At the PBE level, hcp Hf in P6_3/mmc shows a density of states within about 0.2 eV of the Fermi energy of 0.797 states/eV per atom.
According to LDA, CSi3 in P3m1 has a density of states within about 0.2 eV of the Fermi energy of 0.208 states/eV per atom and a mean carrier speed at the Fermi energy of 4.838 10⁵ m/s.